According to r2SCAN+rVV10, Ag3Te4Zr (space group #215) has a field gradient Vzz (Ag) of -2.90 ×10²¹ V/m², a field gradient's asymmetry (Ag) of 0.00, a field gradient Vzz (Zr) of 0.00 ×10²¹ V/m², a field gradient Vzz (Te) of -21.0 ×10²¹ V/m² and a field gradient's asymmetry (Te) of 0.00.
According to DFT-r2SCAN, CuAu8Ga2 (space group C2/m) has an absorption of a small sphere in water (400 to 700 nm) of 21 μm²/μm³ and an absorption of a small sphere in water (700 to 1350 nm) of 3.6 μm²/μm³.
At the DFT-r2SCAN level, Ca2CrH6 (space group #225) shows a reflectance (450 nm) of 16 %, a reflectance (550 nm) of 14 %, a reflectance (633 nm) of 14 % and a reflectance (650 nm) of 14 %.
According to DFT-r2SCAN, Bi5Cu2O12 (space group #12) has an elastic constant (C46) of 2.5 GPa.
According to r2SCAN+rVV10, BaCaMnTe3 (space group #62) has a nearest neighbours (Mn–Te) of 2.66 Å, a nearest neighbours (Ca–Te) of 3.34 Å and a nearest neighbours (Ba–Te) of 3.43 Å.
At the r2SCAN+rVV10 level, C18H32CuN2O16 (space group P-1) shows an electron density of states mass of 13 m_e, an effective density of conduction states at 300 K of 1.1e+21 per cm³, a distance to the next conduction band of its spin of 0.68 eV, a distance to the conduction bottom of the other spin of 0.68 eV, a hole density of states mass of 15 m_e and an effective density of valence states at 300 K of 1.4e+21 per cm³.
According to DFT-r2SCAN, Au8In (space group #139) has a mean interband ε2 from 800 to 2500 nm of 16.
According to DFT-r2SCAN, BNRhSr (space group #129) has a plasma frequency of 4.43 eV, a rms Fermi velocity of 6.53 ×10⁵ m/s, a resistivity times mean free path of 17.8 ×10⁻¹⁶ Ω m², a lowest plasma frequency of 0.58 eV, a highest plasma frequency of 5.41 eV and a resistivity times mean free path along best axis of 12.0 ×10⁻¹⁶ Ω m².